CCHCHCHCHC(ads) on Mo(110) | r²SCAN+rVV10//rev-vdW-DF2 (remark: the same calculation in rev-vdW-DF2 missed its lab check) | formation energy (against CH4(g) and H2(g)) 5.14 eV
cyclo[CH2CH2CH2CH2CH2CH] adsorbed on Si-terminated Mo3Si(110) | r²SCAN+rVV10//rev-vdW-DF2 (remark: the same calculation in rev-vdW-DF2 missed its lab check) | formation energy (against CH4(g) and H2(g)) 4.12 eV
CCHCHCHCHC(ads) on TiSi(210) (Si-term., b < c < a) | RPBE//rev-vdW-DF2 (remark: the same calculation in rev-vdW-DF2 missed its lab check) | formation energy (against CH4(g) and H2(g)) 8.74 eV
CHOH adsorbed on Al/Ni-terminated NiAl(110) | RPBE//rev-vdW-DF2 (remark: the same calculation in rev-vdW-DF2 missed its lab check) | formation energy (against CH4(g), H2O(g) and H2(g)) 2.69 eV
N vacancy near the interface of Si$_{3}$N$_{4}$ deposited on the polar faces of Al$_{0.25}$Ga$_{0.75}$N, 4.0 Å into the amorphous Si3N4 from interface 2, the N face, (000-1), of Al0.25Ga0.75N against Si3N4, at a site bonded to 3 Si, Fermi level at the VBM of Al0.25Ga0.75N, against N2 molecules | hybrid DFT (HSE06) (remark: one site in one model; not converged with the cell's size; not checked against measurements) | formation energy (charge +3) -5.08 eV
O-site F in amorphous In-Ga mixed oxide ([In]:[Ga] = 1:1), at an O site originally bonded to In at 2.05 Å, In at 2.06 Å, In at 2.09 Å, Fermi level at the conduction band minimum, against ½F2 and ½O2 | hybrid DFT (HSE06) (remark: a learned potential made the glass; not checked against measurements; one site in one model) | formation energy (charge +1) -0.78 eV
Hf(N(CH3)2)3(NH3) adsorbed on Hf/N-terminated HfN(100) | optB88-vdW//rev-vdW-DF2 (remark: the same calculation in rev-vdW-DF2 missed its lab check; the program warned about an electronic state) | formation energy (against Hf(s), CH4(g), NH3(g) and H2(g)) 0.72 eV
interstitial H near the interface of amorphous SiO2 on amorphous InGaZnO4, 1.9 Å into the amorphous InGaZnO4 from interface 2, bonded to 1 O at charge +1, bonded to 1 O at charge -1, Fermi level at the VBM of amorphous InGaZnO4, against H2 molecules | hybrid DFT (HSE06) (remark: one site in one model; the H stays a proton, with its electrons on the stack's own atoms; not checked against measurements) | formation energy (charge 0) 1.31 eV | formation energy (charge -1) 3.46 eV
N_O defect in a-In-Ga-Zn-O with a cation ratio of In:Ga:Zn = 1:3:2, at an O site originally bonded to Ga at 1.82 Å, Zn at 1.99 Å, Zn at 2.00 Å, Zn at 2.02 Å, Fermi level at the conduction band minimum, against ½N2 and ½O2 | DFT (r2SCAN) (remark: a learned potential made the glass; not checked against measurements, and a related check on crystals missed; a single hole may be bound too weakly; one site in one model) | formation energy (charge 0) 4.73 eV
N_O defect in a-In-Ga-Zn-O with a cation ratio of In:Ga:Zn = 3:1:1, mean over sites, Fermi level at the conduction band minimum, against ½N2 and ½O2 | HSE06 (relaxed in HSE06) (remark: a learned potential made the glass; not checked against measurements, and a related check on crystals missed) | formation energy (charge +1) 5.19 eV | formation energy (charge 0) 4.64 eV | formation energy (charge -1) 4.11 eV
CCN adsorbate on the Al/Rh-terminated RhAl(110) facet | r²SCAN+rVV10//rev-vdW-DF2 (remark: the same calculation in rev-vdW-DF2 missed its lab check) | formation energy (against CH4(g), NH3(g) and H2(g)) 5.26 eV
F_i defect in amorphous In-Ga oxide, cation ratio In:Ga = 1:2, at a site where it rests at charge -1 as a fluoride ion, with F bonded to Ga at 2.01 Å, Ga at 2.05 Å, Fermi level at the conduction band minimum, against ½F2 | DFT (r2SCAN) (remark: a learned potential made the glass; not checked against measurements; one site in one model) | formation energy (charge -1) -3.33 eV
WH2Cp adsorbed on W(110) | RPBE//rev-vdW-DF2 (remark: the same calculation in rev-vdW-DF2 missed its lab check) | formation energy (against W(s), CH4(g) and H2(g)) 4.73 eV
Cl_i in a-InGaZnO$_{4}$ (quench rate 270 K/ps), at a site where it rests at charge -1 as a chloride ion, with Cl bonded to In at 2.48 Å, In at 2.90 Å, Fermi level at the conduction band minimum, against ½Cl2 | DD-PBE0 (remark: a learned potential made the glass; not checked against measurements; one site in one model) | formation energy (charge -1) -2.10 eV
(O$_{2}$)_i in amorphous In–Ga–Zn–O (In:Ga:Zn = 5:1:3), at a site beside a void where it rests at charge 0 as a triplet O2 molecule, with O bonded to no metal, and O bonded to In at 2.59 Å, Fermi level at the conduction band minimum, against O2 gas | hybrid DFT (HSE06) (remark: a learned potential made the glass; not checked against measurements, and a related check on crystals missed; without dispersion; one site in one model) | formation energy (charge 0) 0.68 eV | formation energy (charge -1) 0.27 eV | formation energy (charge -2) 0.44 eV
Cu(cyclo[CCH2CH2CHCHCH2CH2CH])(hfac) adsorbed on Al-terminated θ-CuAl2(001), hfac: hexafluoroacetylacetonate | rev-vdW-DF2 (remark: this method missed its lab check; the surface itself rearranges) | formation energy (against Cu(s), CH4(g), H2O(g), HF(g) and H2(g)) 14.61 eV
Al(C$_{2}$H$_{5}$)Cl adsorbate on the Al/Co-terminated CoAl(110) facet | RPBE//rev-vdW-DF2 (remark: the same calculation in rev-vdW-DF2 missed its lab check) | formation energy (against Al(s), CH4(g), HCl(g) and H2(g)) -0.52 eV
an interstitial H2 molecule in amorphous In2O3, mean over sites beside voids, Fermi level at the conduction band minimum, against H2 gas | HSE06 (relaxed in HSE06) (remark: a learned potential made the glass; not checked against measurements) | formation energy (charge 0, where H2 stays whole) 0.26 eV
interstitial O in amorphous In-Ga-Zn oxide (In:Ga:Zn = 1:4:1), at a site where it rests at charge 0 as a peroxide ion, with O bonded to In at 2.17 Å, In at 2.23 Å, and O bonded to Ga at 1.93 Å, Ga at 2.02 Å, Fermi level at the conduction band minimum, against ½O2 | DFT (r2SCAN) (remark: a learned potential made the glass; not checked against measurements, and a related check on crystals missed; one site in one model) | formation energy (charge 0) 0.80 eV | formation energy (charge -2) -1.01 eV
CH adsorbed on Rh(111) | optB88-vdW//rev-vdW-DF2 (remark: the same calculation in rev-vdW-DF2 missed its lab check) | formation energy (against CH4(g) and H2(g)) 0.66 eV
SiBr$_{2}$I adsorbate on Mo$_{5}$Si$_{3}$(110), Si-terminated | optB88-vdW//rev-vdW-DF2 (remark: the same calculation in rev-vdW-DF2 missed its lab check) | formation energy (against HBr(g), SiH4(g), HI(g) and H2(g)) -3.82 eV
HCO coadsorbed with EtCp on Ru(0001) (EtCp preadsorbed at 1.9 nm⁻²), 1.59 nm² cell | RPBE//rev-vdW-DF2 (remark: the same calculation in rev-vdW-DF2 missed its lab check on clean surfaces; an adsorbed state may be short-lived) | formation energy (against CH4(g), H2O(g) and H2(g)) 2.35 eV
MoBr2 adsorbed on Si-terminated tetragonal MoSi2(112) | optB88-vdW//rev-vdW-DF2 (remark: the same calculation in rev-vdW-DF2 missed its lab check) | formation energy (against Mo(s), HBr(g) and H2(g)) -3.15 eV
SiCH3 adsorbed on Co(0001) | rev-vdW-DF2 (remark: this method missed its lab check) | formation energy (against CH4(g), SiH4(g) and H2(g)) -0.94 eV